Crystal, Symmetry, System, Theory, Shortest distance from Mo to the nearest Mo [Å], Shortest distance from Mo to the nearest W [Å], Shortest distance from Mo to the nearest C [Å], Shortest distance from W to the nearest W [Å], Shortest distance from W to the nearest C [Å], Shortest distance from C to the nearest C [Å]
WC, P-6m2, "randomly placed Mo atoms on W sites, 2.9 per 100 lattice sites, or 6% of the W sites", GGA-PBEsol, 4.05, 2.82, 2.19, 2.82, 2.18, 2.82